Computed values

Crystal, Symmetry, System, Theory, Remark, Calculated bandgap [eV], experiment
HfTi2SnS8, "P3m1, #156", 2 GPa, B3PW91, -, 1.49, -
CSe2, Cmce, at 4 GPa, evGW0@r²SCAN, -, 2.50, -
TiMnFePt, F-43m, +0.75% biaxial strain in the (001) plane, r²SCAN, doubtful, 0.00, -
keatite (SiO2), -, sheared by +2.4% between the [001] and [110] axes, HSE06, -, 7.49, "unstrained SiO2 (amorphous, fused silica): band gap 9.0 eV (298 K)"